[r²SCAN+rVV10] C₂₆H₂₈CoN₂O₁₀ (P-1): d_NN(H–O) = 0.98 Å, d_NN(H–C) = 1.08 Å, d_NN(C–O) = 1.26 Å, d_NN(N–C) = 1.34 Å, minimum C–C interatomic distance = 1.38 Å, d_NN(N–Co) = 2.09 Å
[r²SCAN] PdP3O9 (Cc): d_NN(P–O) = 1.48 Å, d_NN(Pd–O) = 1.97 Å
[r²SCAN] YFeCo (P-6m2): d_NN(Fe–Co) = 2.21 Å, d_NN(Y–Co) = 3.05 Å
[r²SCAN] K₂Hg₂F₇ (Cmmm): d_NN(Hg–F) = 2.29 Å, d_NN(K–F) = 2.54 Å
[r²SCAN] RaGeN₂ (Cmce): d_NN(Ge–N) = 1.85 Å, d_NN(Ra–N) = 2.84 Å
[r²SCAN+U] K3PuI6 (P21/c): d_NN(Pu–I) = 3.11 Å, d_NN(K–I) = 3.44 Å
[r²SCAN+U] Ce₂MnO₄ (Fd-3m): d_NN(Mn–O) = 2.18 Å, d_NN(Ce–O) = 2.40 Å
[r²SCAN+rVV10] S₂I₂O₁₁ (Pna2₁): d_NN(S–O) = 1.43 Å, d_NN(I–O) = 1.76 Å
[r²SCAN] La₃Cu₂Sn₃ (Cmcm): d_NN(Cu–Sn) = 2.67 Å, d_NN(La–Sn) = 3.27 Å, d_NN(La–Cu) = 3.29 Å
[r²SCAN] FeAl2S4 (Fd-3m): d_NN(Fe–S) = 2.33 Å, d_NN(Al–S) = 2.42 Å
[r²SCAN] CaPdAu₆ (P4/mmm): minimum Au–Au interatomic distance = 2.85 Å, d_NN(Pd–Au) = 2.91 Å, d_NN(Ca–Au) = 2.94 Å
[r²SCAN] Pt₂Ag₅Au₅ (C2/m): d_NN(Ag–Au) = 2.82 Å, minimum Ag–Ag interatomic distance = 2.83 Å, d_NN(Pt–Au) = 2.83 Å
[r²SCAN+U+rVV10] Ti₃SBr₆Cl (P3m1): d_NN(Ti–S) = 2.41 Å, d_NN(Ti–Br) = 2.59 Å, d_NN(Ti–Cl) = 2.59 Å
[r²SCAN] ScPt2In7 (I4/mmm): d_NN(Pt–In) = 2.73 Å, minimum In–In interatomic distance = 3.15 Å, d_NN(Sc–In) = 3.16 Å
[r²SCAN] Ni₃ZnB (P6₃/mmc): d_NN(Ni–B) = 1.94 Å, d_NN(Ni–Zn) = 2.57 Å
[r²SCAN+rVV10] Fr2Sr2BiSb (P4mm): d_NN(Sr–Sb) = 3.32 Å, d_NN(Sr–Bi) = 3.37 Å, d_NN(Fr–Bi) = 3.91 Å, d_NN(Fr–Sb) = 3.92 Å
[r²SCAN] Sc₄PdPt₂Ag (R-3m): d_NN(Sc–Pd) = 2.82 Å, d_NN(Sc–Pt) = 2.83 Å, d_NN(Sc–Ag) = 2.89 Å
[r²SCAN] MnAs₃ (Pnma): minimum As–As interatomic distance = 2.44 Å, d_NN(Mn–As) = 2.54 Å
[r²SCAN+rVV10] Ca₅Au₂Sb₅ (C2/m): d_NN(Au–Sb) = 2.71 Å, minimum Sb–Sb interatomic distance = 3.03 Å, d_NN(Ca–Au) = 3.18 Å, d_NN(Ca–Sb) = 3.18 Å
[r²SCAN] Rb₂(O₂)(OH) (Fmmm): d_NN(O–H) = 0.96 Å, minimum O–O interatomic distance = 1.34 Å, d_NN(Rb–O) = 2.86 Å
[r²SCAN] YPt2In2 (P-3m1): d_NN(Pt–In) = 2.67 Å, d_NN(Y–Pt) = 2.91 Å
[r²SCAN+U] CoMn4O8 (R-3m): d_NN(Mn–O) = 1.91 Å, d_NN(Co–O) = 2.07 Å
[r²SCAN] Ca2Pd3ZnAs4 (P-4m2): d_NN(Pd–As) = 2.46 Å, d_NN(Zn–As) = 2.59 Å, d_NN(Ca–As) = 3.23 Å
[r²SCAN+rVV10] Cs₂LiScCl₆ (Fm-3m): d_NN(Sc–Cl) = 2.49 Å, d_NN(Li–Cl) = 2.60 Å, d_NN(Cs–Cl) = 3.60 Å